rhombohedral Zr4O4Te3S (space group R3, #146) by MACE-MPA-0 (machine-learned potential) => E_form -2.16 eV/atom
hexagonal NaSnN (space group P63mc, #186) by HSE06@PBE => theoretical band-gap energy 1.71 eV